Computed values

Ce8Gd2O19 in P-4m2, No. 115 by r2SCAN+U -> bulk modulus 170 GPa
Zr2Si in I4/mcm, No. 140 by DFT-r2SCAN -> bulk modulus 132 GPa
Y3Pt2Ga9 in Immm, No. 71 by DFT-r2SCAN -> bulk modulus 99 GPa
Fe5CoGa2 in Pbam, No. 55 by DFT-PBEsol -> bulk modulus 200 GPa